Computed values

- BaCa₂Br₆ (No. 162), (112̄0) face, 14.7 Å thick film: DFT (PBEsol) calculated band gap 4.42 eV
- CsThS₂F (No. 11), (010) face, 10.4 Å thick film: HSEsol calculated band gap 2.83 eV
- NbTi2C3 (P-3m1): OFR2 calculated band gap 0.00 eV
- FePtNi (No. 5): hybrid DFT (HSE06) calculated band gap 0.00 eV
- Nb3W3Mo2 (Immm): r²SCAN+D3(BJ)-ATM calculated band gap 0.00 eV
- Ba₂PtGa (No. 160), (112̄0) face, 4.5 Å thick film: hybrid DFT (HSE06) calculated band gap 0.00 eV
- FeCoPd₄Ni₁₀ (No. 12): DFT (r2SCAN) calculated band gap 0.00 eV
- alpha-PbCl2-type MnF₂, (001) face, 6.9 Å thick film: HSEsol (remark: not the ground state; doubtful: the cells may differ in a second way, such as a distortion that only some of them made, so their differences needn't come from the stated change) calculated band gap 4.36 eV [measured: bulk MnF2 (rutile, P42/mnm): band gap = 9.0 eV]
- Zr₂Co₂Sn (No. 65): DFT (LDA) calculated band gap 0.00 eV
- alpha-LiNbWO₆, (100) face, 9.4 Å thick film: hybrid DFT (HSE06) calculated band gap 4.43 eV
- BaMg2Bi2 (Fmmm): HSEsol calculated band gap 0.55 eV
- ordered WSe₀.₅Te₁.₅ (No. 8), nanosheet, 2 monolayers: HSEsol calculated band gap 1.30 eV
- BaAuBiSe₃ (No. 11), (010) face, 8.5 Å thick film: hybrid DFT (HSE06) (remark: doubtful: the cells may differ in a second way, such as a distortion that only some of them made, so their differences needn't come from the stated change) calculated band gap 1.91 eV
- Mn₂Hg₅, film with its surfaces parallel to the (100) planes, thickness ≈ 10 Å, Ag substituted for the outermost Hg: hybrid DFT (HSE06) calculated band gap 0.00 eV
- CrGaSe₃ (No. 11), nanosheet, 1-layer-thick film: DFT (LDA) calculated band gap 0.67 eV
- V₄C₂PS (No. 187), (112̄0) face, 7.6 Å thick film: hybrid DFT (HSE06) calculated band gap 0.00 eV
- Sc6Sn2O (Fm-3m), (111) surface, 5.1 Å film: hybrid DFT (HSE06) calculated band gap 0.00 eV
- CaAuInGa (No. 12), (100) face, 10.4 Å thick film: DFT (LDA) calculated band gap 0.00 eV
- V₂Pt (No. 139), (001) face, 11.8 Å thick film: hybrid DFT (HSE06) calculated band gap 0.00 eV
- InAl8 (I4/mmm), (001) surface, 4.0 Å film: r²SCAN+SOC calculated band gap 0.00 eV
- Mg3ZrAu2 (Pmc21), (110) surface, 8.1 Å film: hybrid DFT (HSE06) calculated band gap 0.00 eV
- ordered MgZr₀.₅Ti₀.₅ (No. 99), (110) face, 6.3 Å thick film: DFT (r2SCAN) calculated band gap 0.00 eV
- Mg₂CdZnSe₄ (No. 121), (100) face, 11.8 Å thick film: DFT (r2SCAN) calculated band gap 0.92 eV
- Mn₆Ge₂P (No. 189), (101̄0) face, 21.9 Å thick film: hybrid DFT (HSE06) calculated band gap 0.00 eV